DFT results

BiSr<sub>2</sub> (space group I4/mmm)
functional: r2SCAN+rVV10
electronic density of states N(E<sub>F</sub>) with SO coupling: 0.29 per eV per atom